Computed values

At the DFT-r2SCAN level, the Fe-Ni-Cu compound Fe<sub>2</sub>Ni<sub>3</sub>Cu (P4/mmm) ((110) plane strained biaxially by +1.5%, remaining dimensions unchanged) shows a density of states within about 0.2 eV of the Fermi level of 0.639 states/eV per atom, a spin polarisation near the Fermi level of -57.89 % and a largest spin moment on one atom of 2.913 μB.
At the DFT-PBEsol level, calcium copper oxide (Ca<sub>4</sub>CuO<sub>5</sub>) (I4/m) shows a density of states within about 0.2 eV of the Fermi level of 0.333 states/eV per atom, a spin polarisation near the Fermi level of -96.04 % and a largest spin moment on one atom of 0.544 μB.
According to LDA (VWN), the La-Pt-Au compound La<sub>6</sub>Pt<sub>2</sub>Au (P-31m) has a density of states within about 0.2 eV of the Fermi level of 1.506 states/eV per atom.
At the rev-vdW-DF2 level, the Ta-Fe-Ir compound Ta<sub>4</sub>FeIr<sub>3</sub> (I4/mmm) (fixed Hf<sub>4</sub>FeIr<sub>3</sub> cell) shows a density of states within about 0.2 eV of the Fermi level of 0.978 states/eV per atom, a spin polarisation near the Fermi level of 2.89 % and a largest spin moment on one atom of 1.944 μB.